Calculated properties

We ran DFT-PBEsol on tetragonal Pd6PtFe7 [P4/mmm] (biaxially strained by +0.75% in the (001) plane) and found that its electronic DOS in a window of about ±0.4 eV centered on the Fermi energy is 0.763 states/eV per atom, its electron spin polarization in an energy window around EF is -59.13 %, its largest local spin magnetic moment μ_spin is 2.918 Bohr magnetons, its energy relative to the unstrained structure is 1.213 meV atom⁻¹ and its avg. in-plane stress (+ = tension) is 2.053 GPa.

When trigonal Al2Ta3Zr3C4 [P3m1] (keeping the Ti3Ta3Al2C4 lattice) is calculated with r2SCAN+rVV10+SOC, the electronic DOS in a window of about ±0.4 eV centered on the Fermi energy is 0.307 states/eV per atom.

We ran DFT-r2SCAN on orthorhombic Al6NiCoRu4 [Cmmm] (biaxially strained by +2% in the (001) plane) (remark: doubtful) and found that its electronic DOS in a window of about ±0.4 eV centered on the Fermi energy is 0.449 states/eV per atom, its electron spin polarization in an energy window around EF is -11.60 % and its largest local spin magnetic moment μ_spin is 0.824 Bohr magnetons.

When trigonal InB5N5P [P3m1] is calculated with DFT (LDA), the electronic DOS in a window of about ±0.4 eV centered on the Fermi energy is 0.233 states/eV per atom.

When trigonal TaSiC2 [P3m1] (25% unlike-species pairs, P3m1 ordering) is calculated with RPBE, the electronic DOS in a window of about ±0.4 eV centered on the Fermi energy is 0.253 states/eV per atom.

We ran SCAN on orthorhombic bismuth (Bi) [Fmmm] and found that its electronic DOS in a window of about ±0.4 eV centered on the Fermi energy is 0.556 states/eV per atom.

We ran r2SCAN+rVV10 on monoclinic CdNi3Ge4O8 [Pm] (remark: not the ground state) and found that its electronic DOS in a window of about ±0.4 eV centered on the Fermi energy is 0.128 states/eV per atom, its electron spin polarization in an energy window around EF is -81.47 % and its largest local spin magnetic moment μ_spin is 1.617 Bohr magnetons.

We ran DFT-PBE on EuOs4Sb12 [Im-3] (remark: doubtful) and found that its electronic DOS in a window of about ±0.4 eV centered on the Fermi energy is 0.567 states/eV per atom and its electron spin polarization in an energy window around EF is 27.66 %.